the gas-phase dissociation InMe2(NEt2) → InMe2 + NEt2 was studied in B2GP-PLYP-D3(BJ)//ωB97X-D3(BJ) (remark: not checked against measurements), where its BDE(0 K) equals 2.71 eV.

N on O's site next to a vacancy of Ga in β-Ga2O3 in C2/m (charge +3, spin 1/2, on the Ga site with 4 O at a mean 1.84 Å and the O site with 3 Ga at a mean 1.91 Å, about Cs symmetry, nucleus: Ga with 4 O at 1.83 to 1.86 Å, 5.49 Å from the atom with the most spin) was studied in HSE06, where its ⁶⁹Ga quadrupolar coupling constant CQ equals 17.8 MHz, its asymmetry parameter η equals 0.37, its net unpaired spin inside the atomic Voronoi polyhedron equals 0.001 electrons and its PAW-sphere p spin population of the atom equals 0.001 electrons.

Within r²SCAN on r²SCAN+rVV10 geometries, an N atom (bonded to 2 H and C, and to Ga of the surface; donating an H bond to O) of intact adsorbed aniline on non-crystalline InGaZnO4 carrying 6.9 OH per nm² of surface (surface concentration Γ = 0.86 nm⁻²) (remark: one small patch, and a learned potential made the glass; the surface is metastable, as it has a lower form) is found to have an atoms-in-molecules (AIM) charge on N in the ground state of -1.30 e, a Q_Bader of N (final state, incl. core-hole charge) of -1.28 e and a number of electrons gained by the adsorbate on core-hole formation from Bader analysis, which overestimates the charge transfer of 0.17.

The reaction O-H* + GeCl4 → O-GeCl3* + HCl on amorphous Si2N2O surface terminated with 1.7 NH2, 3.4 OH and 3.4 NH groups per nm² (surface cell area 1.18 nm²) was studied in HSE06-D3(BJ)//r²SCAN+rVV10 (remark: r2SCAN+rVV10 missed its lab check on barriers; includes a surface proton's move; its edge-sharing tetrahedra may be unusually reactive; one patch of a glass that a learned potential made; the slab has a lower form), where its energy barrier with respect to the adsorbed state equals 0.87 eV.

Within PBEsol on HSE06 geometries, a germanium–silicon divacancy in zinc-blende Si0.5Ge0.5 (an ordered alloy, charge +1, spin 1/2, about Cs symmetry, nucleus: Si with 3 Ge at 2.42 to 2.54 Å, 3.65 Å from the atom with the most spin, mean of 2 alike) (remark: the isotropic part lacks core polarization) is found to have a ²⁹Si isotropic hf coupling (Axx + Ayy + Azz)/3 of -24.3 MHz and a b(²⁹Si) (A∥ = a + 2b) of -1.12 MHz.

Within PBEsol ΔSCF on r²SCAN+rVV10 geometries, an O atom (in C3H10HfNO2; bonded to H and Hf; accepting an H bond from O; one of 2 alike) of the adsorbed product of the step O-Hf(NEtMe)2(OH)* + H2O → O-Hf(NEtMe)(OH)2* + HNEtMe (earlier: Hf(NEtMe)4 binds at O-H and loses NEtMe as HNEtMe, then H2O replaces the grafted group's NEtMe with OH, releasing HNEtMe) on (101) surface of α-cristobalite SiO2 with a single-silanol density of 4.9 nm⁻² (surface concentration Γ = 0.61 nm⁻²) (remark: not checked against measurements; the product may have lower forms) is found to have a XPS chemical shift of O 1s vs. O bonded to 2 H in H2O(g) of -2.22 eV.

the (001)-oriented CoSi–F–CoSi sandwich with B20-structure leads and 7.8 interlayer atoms per nm² (stack given from the bottom upwards, close-packed rows aligned) was studied in PBEsol (remark: the same calculation in r2SCAN missed its lab check; an idealized interface; the parted faces rebuild), where its interface-stack work of separation, weakest plane equals 0.61 J m-2.

The reaction BuSH → SBu* + H* (by S-H scission, opening one of the surface's Si-N bonds; BuSH = butanethiol) on OH/NH-covered β-Si3N4(0001), with 6.0 OH nm⁻² and 6.0 NH nm⁻² (surface cell area 1.50 nm²) was studied in rev-vdW-DF2//r²SCAN+rVV10 (remark: not checked against measurements; the slab has a lower form), where its reaction energy with the products still adsorbed, referenced to the separated reactants equals 1.12 eV.

Within CCSD(T)-corrected RPA+rSE//r²SCAN+rVV10, AlMe2Cl adsorbed on bare Si(111), with adatoms and rest atoms (2×2) (0.65 intact molecules per nm²) (remark: not checked against measurements; partly dissociated, with a bond stretched by over 18%; counts from the monomer, though the vapour can be largely dimers; at best metastable, as a reacted form is lower in r2SCAN+rVV10) is found to have an adsorption energy E_ads (negative = exothermic) of -1.61 eV.

Within HSE06, an As-on-Ga antisite in ZB GaAs (charge +1, spin 1/2, about Td symmetry, nucleus: As with 3 Ga at 2.47 to 2.48 Å and 1 As at 2.54 Å, with the most spin, mean of 4 alike) (remark: the isotropic part lacks core polarization; in a test radical the isotropic part was over 25% off the all-electron value) is found to have an arsenic-75 hyperfine tensor eigenvalue with the smallest absolute value of 95.3 MHz, a principal HFCC A(⁷⁵As), intermediate in magnitude of 95.3 MHz and a largest-magnitude principal value of the ⁷⁵As hyperfine tensor of 262 MHz.

A missing Lu atom in cubic Al-Lu compound Al3Lu in Pm-3m was studied in r²SCAN + transition-state theory with r²SCAN vibrations (remark: this method missed its lab check on diffusion in compounds; a lower path may exist), where its log10 of the defect diffusion coefficient in cm²/s at 300 °C equals -33.5.

Within CCSD(T)//ωB97X-D3(BJ), the gas-phase dissociative ionization e⁻ + Zn(OEt) → Zn⁺ + OEt + 2 e⁻ (remark: not checked against measurements; a structure keeps a stray imaginary mode) is found to have a thermochemical threshold Eth(0 K) of 10.68 eV.

Within HSE06 ΔSCF on r²SCAN+rVV10 geometries, a surface Hf atom (bonded to 6 O, and to F of the adsorbate; 3.1 Å below the adsorbate-free surface's top heavy atom) beside intact adsorbed WF6 on amorphous HfO2 with 6.7 OH per nm² (coverage 0.84 per nm²) (remark: its lab check passed, but had no case like this; one small patch, and a learned potential made the glass; partly dissociated, with a bond stretched by over 18%; a bond of the surface opens; less sure for a transition metal in a compound) is found to have a Hf 4f7/2 core-level shift with respect to the substrate line of 0.78 eV.

the reactant complex of the gas-phase abstraction SiH2Cl2 + O → SiHCl2 + OH (triplet) was studied in PW6B95-D3(BJ)//ωB97X-D3(BJ) (remark: not checked against measurements), where its 298 K enthalpy referenced to the isolated reactants equals -7.3 kJ/mol.

Within RPBE ΔSCF on r²SCAN+rVV10 geometries, a Cl atom (bonded to Al, and to Ir of the surface) of intact adsorbed AlCl3 on Ir(111)-(2×2) with 0.25 ML of O in fcc sites (surface concentration Γ = 0.98 nm⁻²) (remark: not checked against measurements) is found to have a ΔBE(Cl 2p3/2) vs. Cl bonded to Al in AlCl3(g) (adsorbate-free surface work function Φ added) of -2.30 eV.

Within r2SCAN, vacancy-mediated migration of Au in cubic CoSi2 (cobalt silicide) in Fm-3m (substitutional on the Si site, paired with a Si vacancy, chemical potentials limited by the elemental phases or spontaneous vacancy formation, competing compounds neglected) (remark: this method missed its lab check; diffusion in real samples may be far faster) is found to have a Co-rich activation energy for diffusion via equilibrium vacancies of 2.27 eV and a Si-rich activation energy for diffusion via equilibrium vacancies of 2.88 eV.

Within r²SCAN+rVV10, a Si atom (bonded to 3 H and Cl, and to O of the surface) of intact adsorbed SiH3Cl on amorphous Al2O3 with 7.2 OH per nm² (coverage 0.90 per nm²) (remark: one small patch, and a learned potential made the glass; the surface is metastable, as it has a lower form; a bond of the surface opens) is found to have a distance from Si to its nearest bonded H neighbour of 1.47 angstrom, a largest bonded Si–H distance of 1.48 angstrom, an interatomic distance between bonded Si and Cl atoms of 2.33 angstrom, a r(Si_ads–O_surf) of 1.92 angstrom and a vertical offset Δz from the highest non-H atom of the pre-adsorption surface of 0.1 angstrom.

A freestanding 0.63 nm thick membrane with (100) surface orientation, made of cubic Mo in Im-3m (slab of 4 atomic layers, ordered H adlayer (10.1 atoms/nm²) on the top surface, 300 K, transport along [011]) was studied in PBEsol on rescaled r²SCAN geometries (remark: not checked against measurements), where its ballistic conductance normalised to width equals 8.48 G₀/nm, its ballistic Landauer conductance per cross-sectional area G/A equals 1.05 ×10¹⁵ S/m², its area-normalized ballistic conductance relative to bulk equals 0.851 and its conductivity ratio σ/σ_bulk assuming equal, constant relaxation times equals 0.434.

A gain peak (mostly the bend of CH bonded to two C; the higher in wavenumber of 2 such) in the infrared difference spectrum (after less before, reacting groups only, field normal to the surface, 20 cm-1 line width) of the step aniline → NHPh* + H* (aniline dissociates at a bond to H) on uncovered (111) face of copper (0.9 nm² surface cell) was studied in r²SCAN+rVV10 (remark: such values missed their lab check in r2SCAN+rVV10; the product may have lower forms), where its harmonic vibrational wavenumber ν̃ equals 1486 cm-1.

Within HSE06//r²SCAN+rVV10, hydroxylated bixbyite In2O3(111) (3.4 bridging OH nm⁻²) after exchange of 2.3 OH nm⁻² for Br (1.78 nm² supercell) is found to have a valence band edge of the top half of the slab, referenced to the vacuum level of -7.74 eV and an E_CBM − E_vac for the slab's top half of -4.90 eV.

Mg4 cluster on W(110) (most stable structure located, not reacted with the substrate) was studied in RPBE (remark: the same calculation in r2SCAN+rVV10 missed its lab check), where its binding energy per atom relative to isolated adatoms (positive = bound) equals 0.07 eV, its excess energy per atom relative to the bulk metal equals -0.50 eV, its mean adsorption energy per atom relative to free atoms (positive = exothermic) equals 1.84 eV and its binding energy relative to separate adsorbed clusters of 2 and 2 atoms (positive if bound) equals 0.16 eV.

Within r²SCAN+rVV10, Pd_5/GaN(10-10) (clean surface) (most stable structure located, not reacted with the substrate) (remark: this method missed its lab check; this method wrongly makes the bulk metal magnetic) is found to have an excess energy per atom relative to the bulk metal of 0.94 eV.

Within r2SCAN, Ga-substituted wurtzite Al0.75Sc0.25N (8.33% cation-site substitution) ((0001) film, equibiaxial strain -3%, one SQS realization, cell contents Al32Sc12Ga4N48) (remark: the same calculation in r2SCAN+rVV10 missed its lab check) is found to have a piezoelectric coupling coefficient kt^2 of 4.5 %.

A Zn atom (neighbours O at 1.90, 1.90, 2.00 and 2.05 Å; nearest metal Zn at 2.54 Å; 3.83 Å from the defect) at interstitial H (charge 0; as H on metal; nearest metals Zn at 2.2 Å, In at 2.5 Å, In at 2.6 Å, In at 2.9 Å and Zn at 3.0 Å) in amorphous oxide of In and Zn in the atomic ratio 1:2 was studied in HSE06 on r²SCAN geometries (remark: a learned potential made the glass; the structure isn't a minimum in HSE06; the isotropic part lacks core polarization; this form is never the stable one in HSE06), where its isotropic part of the ⁶⁷Zn hyperfine interaction equals 6.2 MHz, its principal ⁶⁷Zn HFCC (smallest in magnitude) equals 5.3 MHz, its principal ⁶⁷Zn hyperfine coupling constant of intermediate magnitude equals 5.5 MHz and its ⁶⁷Zn hyperfine principal value (largest in magnitude) equals 7.7 MHz.

Within rev-vdW-DF2 on r²SCAN+rVV10 geometries, one Xe atom in porous OSG (SiCOH) with CH3/Si = 2/3 (Si27C18O45H54 cell) (at the minimum-energy site of one simulation cell, centre 3.01 Å from the closest atom of the guest-free glass, closest contact Xe···H = 3.25 Å) (remark: not checked against measurements; the glass is a bond-switching model) is found to have an energy of solution from the gas phase (negative if energetically favourable) of -0.24 eV.

MoSe2 (3 layers, stacking AbA/CaC/AbA) (stacking order: bottom → top, anions: uppercase, doping: symmetric dual gate, carrier temperature: 300 K, geometry: fixed, step: top vacuum − bottom vacuum, each extrapolated to midway between the outermost atoms) was studied in LDA (remark: the same calculation in r2SCAN+rVV10 missed its lab check), where its electrostatic potential jump at a sheet electron density of 3×10¹³ cm⁻² equals 0.0 mV.

Within ωB97M-V//r²SCAN+rVV10, aniline adsorbed on hydroxylated (0001) surface of hexagonal La2O3 with 10.0 OH groups per nm² (surface cell area 1.20 nm²) (remark: not checked against measurements; includes a rearrangement of the surface; the slab has a lower form; the surface has many forms, and lower ones may exist) is found to have a molecular adsorption energy (negative if bound) of -1.14 eV.

the gas-phase reaction As(OEt)3 → AsH(OEt)2 + MeCHO was studied in PBE0-D3(BJ) (remark: not checked against measurements), where its enthalpy change of the reaction at 298 K equals 106.9 kJ/mol and its ΔS_rxn at 298 K and 1 bar equals 175 J/(mol K).

a Ga dangling bond (backed by two As and one O) with added F near the interface of Al2O3 on cation-terminated In0.5Ga0.5As(001) (0.4 Å into the In0.5Ga0.5As from interface 1, the upper cation-terminated (001) face of In0.5Ga0.5As against Al2O3) was studied in HSE06 (remark: one site in one model), where its total spin magnetization in charge state 0 equals 0.00 μB, its d_min of the F atom (bond to Ga, q = 0) equals 1.794 angstrom and its intrinsic atomic orbital (IAO) partial charge of F in charge state 0 equals -0.55 e.

Within ωB97M-V/SMD//B3LYP-D4, the aqueous cleavage of the Si-N bond of Si(NH2)2F-NHSiH3 (a cluster model of silicon nitride) by H3PO4 (3 further explicit waters, etchant at 1 mol/L, associative path) (remark: this method missed its lab check; the change with temperature is unreliable; probably overstates the barrier, as another protonated group would leave first; ωB97M-V's Si-N barriers are far below those from measured etch rates) is found to have a Gibbs free energy barrier at 80 °C (largest rise from the reactants or any preceding minimum) of 25.8 kJ/mol, a log10 of the Eyring rate constant per bond (s⁻¹) at 80 °C and 1 M etchant of 9.1, a Gibbs free energy barrier at 160 °C (largest rise from the reactants or any preceding minimum) of 36.7 kJ/mol and a log10 of the Eyring rate constant per bond (s⁻¹) at 160 °C and 1 M etchant of 8.5.

scandium-doped Hf0.5Zr0.5O2 in the polar Pca2_1 phase, Sc on 6.25% of cation sites with compensating V_O on 1.56% of O sites ((111) film, equibiaxial strain +1%, one SQS realization, cell contents Hf15Zr15Sc2O63) was studied in r²SCAN+rVV10 (remark: not checked against measurements), where its mean static relative permittivity at constant strain equals 23.8, its low-frequency dielectric constant along the growth direction at constant strain equals 22.8, its ε∞ (mean) equals 4.84, its long-axis (a) static dielectric constant, strain-clamped equals 20.4, its εb at fixed strain (static) equals 25.1 and its static dielectric constant parallel to the polarization axis c at constant strain equals 25.9.

Within RPBE ΔSCF on r²SCAN+rVV10 geometries, a C atom (bonded to H and 2 C, and to Ru of the surface; one of 2 alike) of intact adsorbed thiophene on bare RuAl(110) (coverage 1.00 per nm²) (remark: not checked against measurements; at best metastable, as a reacted form is lower) is found to have a core-level C 1s binding-energy shift (relative to C bonded to H and 2 C in gaseous thiophene, after adding the adsorbate-free surface's work function) of -1.60 eV.